Task: estimate the PW91 result for WTiSi<sub>4</sub> [No. 22] (remark: doubtful: it includes the strain energy of another functional's geometry).
Answer: ΔE<sub>f</sub> -0.38 eV/atom